Computed values

We ran r²SCAN+D3(BJ) on trigonal Sn3SSe5 in P3m1, trigonal (2 GPa) (remark: without LO-TO splitting) and found that its highest Γ-point phonon frequency is 322 cm⁻¹. We ran r2SCAN meta-GGA on rhombohedral ZnBi2TiO6 in R3, rhombohedral and found that its total (electronic + ionic) dielectric constant is 38.8. We ran revPBE0 on triclinic Na2La4Ta2S11O in P1, triclinic (4.5 GPa) and found that its theoretical lowest direct band-gap energy E_dir is 3.046 eV. When tetragonal LiBaTlSb2 in I-4m2, tetragonal is calculated with r2SCAN meta-GGA, the theoretical band gap is 0.00 eV. When VMo7 in P4/mmm is calculated with SevenNet-0 (machine-learned potential), the lowest q = 0 optical phonon frequency ν_opt (minus sign if imaginary) is -59.38 cm⁻¹. We ran r²SCAN+D3(BJ)-ATM on orthorhombic ordered Cd0.5Hg0.5S in Pmc21, orthorhombic and found that its Γ-point frequency of the computational cell's topmost phonon branch is 296.0 cm⁻¹. When rhombohedral boron monoselenide in R-3m, rhombohedral is calculated with DD-RSH-CAM, the theoretical band gap is 2.87 eV. We ran r²SCAN+D3(BJ) on monoclinic Ba4RhAsCl2 in P2/m, monoclinic (remark: doubtful) and found that its reciprocal of the direction-averaged inverse hole effective mass is 1.276 m_e. We ran HSE06 hybrid DFT on orthorhombic Fe3Co2 in Fmmm, orthorhombic and found that its magnetization M is 2.53 μ_B/atom. When tetragonal Ga5NAs4 in I-4, tetragonal is calculated with MACE-MPA-0 (machine-learned potential), the formation energy per atom is -0.28 eV atom⁻¹. When orthorhombic WRuIrRh in Pmmm, orthorhombic is calculated with DFT-LDA, the N(E) within ~0.2 eV of E_F is 0.490 states/eV per atom and the average Fermi velocity is 5.608 10⁵ m/s. When trigonal palladium dioxide in P-3m1, trigonal is calculated with LDA+U, the V/N is 10.5 Å^3/atom. When VTi2Se4Te2 in C2/m is calculated with r²SCAN+rVV10, the formation energy per atom is -0.99 eV atom⁻¹. When rhombohedral GeBi2SeTe3 in R3m, rhombohedral (+1.2% equibiaxial strain in (11-20)) is calculated with HISS, the theoretical lowest direct band-gap energy E_dir is 0.367 eV. When Ca4AsPO in I4mm is calculated with PET-OMat-S+D3(BJ) (machine-learned potential), the lowest q = 0 optical phonon frequency ν_opt (minus sign if imaginary) is 103.7 cm⁻¹, the average κ_L at 300 K is 2.217 W/mK, the κ_lat ⊥ c at 300 K is 2.501 W/mK, the phonon thermal conductivity along the c-axis at 300 K is 1.652 W/mK and the κ_l,avg (300 K, no isotope scattering) is 2.230 W/mK. We ran DFT (PBEsol) on monoclinic ordered ZnGeP1.5Sb0.5 in C2, monoclinic (uniaxial strain ε = -1.2% along [010]) and found that its E(ε) − E(0) is 0.767 meV atom⁻¹ and its axial stress under uniaxial loading (tensile positive) is -0.940 GPa.